Computed values

formula & system & functional & remark & energy relative to the polar o-phase (Pca2_1) film [meV per formula unit] \\
\hline
erbium-doped ZrO$_2$, antipolar orthorhombic phase (Pbca), 6.25% of cation sites doped, 1.56% of oxygen sites vacant as compensation & epitaxial constraint: polar phase (001), biaxial strain 0%, orientation of lowest energy for this phase, 1 SQS, Zr$_{30}$Er$_2$O$_{63}$ & r2SCAN+rVV10 & not checked against measurements & -7.7 \\
antipolar orthorhombic (Pbca) ZrO2 with Sn on 6.25% of the cation sites & clamped to the polar phase's (001) plane at 0% biaxial strain, in its own lowest orientation, one quasi-random Zr30Sn2O64 cell & DFT-PBEsol & not checked against measurements & -8.8 \\
tetragonal (P42/nmc) Hf0.5Zr0.5O2 with Sr on 3.12% of the cation sites and compensating vacancies on 1.56% of the O sites & clamped to the polar phase's (111) plane at -2% biaxial strain, in its own lowest orientation, one quasi-random Zr16Hf15SrO63 cell & r2SCAN+rVV10 & this method missed its lab check; the tetragonal cell is distorted, and is tetragonal only on average & 14.2 \\
strontium-doped ZrO$_2$, antipolar orthorhombic phase (Pbca), 6.25% of cation sites doped, 3.12% of oxygen sites vacant as compensation & epitaxial constraint: polar phase (001), biaxial strain +2%, orientation of lowest energy for this phase, 1 SQS, Zr$_{30}$Sr$_2$O$_{62}$ & DFT (r2SCAN) & not checked against measurements & -23.6 \\
neodymium-doped tetragonal HfO$_2$ (space group P42/nmc) with Nd on 6.25% of its cation sites and compensating vacancies on 1.56% of its O sites & epitaxial constraint: polar phase (001), biaxial strain -2%, orientation of lowest energy for this phase, 1 SQS, Hf$_{30}$Nd$_2$O$_{63}$ & HSE06 on r2SCAN+rVV10 geometries & the same calculation in r2SCAN+rVV10 missed its lab check; the tetragonal cell is distorted, and is tetragonal only on average & 27.6 \\
Ti-doped monoclinic HfO$_2$ (P21/c) with 12.5% of cation sites substituted & epitaxial constraint: polar phase (111), biaxial strain 0%, orientation of lowest energy for this phase, 1 SQS, Hf$_{28}$Ti$_4$O$_{64}$ & DFT (LDA) & not checked against measurements; the monoclinic phase is strongly distorted & 38.1 \\
Pca2₁ HfO$_2$:N (3.12% anion-site substitution, 1.56% of O sites vacant for charge compensation) & lattice-matched to the (001) plane of the polar phase at -2% biaxial strain, in its own lowest-energy orientation, Hf$_{32}$O$_{61}$N$_2$ supercell & DFT-PBEsol & not checked against measurements & -26.1 \\
barium-doped tetragonal Hf$_{0.5}$Zr$_{0.5}$O$_2$ (space group P42/nmc) with Ba on 3.12% of its cation sites and compensating vacancies on 1.56% of its O sites & epitaxial constraint: polar phase (001), biaxial strain -1%, orientation of lowest energy for this phase, 1 SQS, Zr$_{16}$Hf$_{15}$BaO$_{63}$ & DFT-PBEsol & the same calculation in r2SCAN+rVV10 missed its lab check; the tetragonal cell is distorted, and is tetragonal only on average & 46.3 \\
monoclinic (P21/c) Hf0.5Zr0.5O2 with Ce on 12.5% of the cation sites & clamped to the polar phase's (111) plane at +2% biaxial strain, in its own lowest orientation, one quasi-random Hf14Zr14Ce4O64 cell & HSE06 on r2SCAN+rVV10 geometries & not checked against measurements & 5.8 \\